Calculated properties

C$_{10}$H$_{10}$Br$_6$CuN$_2$ in P$\bar{1}$; HSE06; calculated E$_g$ (direct) 2.34 eV
Ta2Ir2SnGe in Pm; HSE06; calculated E$_g$ (direct) 1.77 eV; calculated electronic band gap E$_g$ with SOC included 1.52 eV; calculated minimum vertical band gap in the presence of SOC 1.68 eV
RbAgBeBr$_4$ in P2$_1$/m; HSE06; calculated E$_g$ (direct) 4.41 eV; calculated electronic band gap E$_g$ with SOC included 4.34 eV
(N$_2$H$_5$)(H$_2$PO$_4$) in P2$_1$2$_1$2$_1$; HSE06; calculated E$_g$ (direct) 7.48 eV; calculated electronic band gap E$_g$ with SOC included 7.47 eV